| Formula | System | Theory | Remark | ⁶⁹Ga principal hyperfine coupling constant (smallest in magnitude) [MHz] | ⁶⁹Ga A-tensor eigenvalue of intermediate magnitude [MHz] | Largest-magnitude principal value of the ⁶⁹Ga hyperfine tensor [MHz] |
|---|---|---|---|---|---|---|
| monoclinic Ga2O3 | complex formed by H in an interstitial position and a Ga vacancy defect, charge -1, spin 1/2, on the Ga site with 4 O at a mean 1.84 Å, about Cs symmetry, nucleus: Ga with 6 O at 1.92 to 2.09 Å, 1.98 Å from the atom with the most spin, mean of 2 alike | HSE | the isotropic part lacks core polarization | -84.1 | -84.8 | -86.5 |
| hexagonal GaN | Ga antisite on the N site, charge +2, spin 1, about C3v symmetry, nucleus: Ga with 4 N at 1.92 to 1.95 Å, 5.01 Å from the atom with the most spin, mean of 6 alike | HSE | the isotropic part lacks core polarization | 11.5 | 12.0 | 17.2 |